{"compound": "non-crystalline InGaZnO₄ formed by cooling at 270 kelvin per picosecond", "system": "O atom (neighbours Ga at 1.93 Å (which has 4 O), Ga at 2.00 Å (6 O), In at 2.23 Å (5 O), In at 2.55 Å (5 O); 2.48 Å from the defect) at an O vacancy (charge 0; the missing O was bonded to 1 In, 1 Ga and 2 Zn; nearest metals Zn at 1.8 Å, Ga at 1.9 Å, In at 2.0 Å, Zn at 2.5 Å and Zn at 3.7 Å)", "method": "LAK ΔSCF on r²SCAN geometries", "remark": "not checked against measurements; a learned potential made the glass", "O 1s core-level binding energy shift relative to the O average in the defect-free film [eV]": -0.49}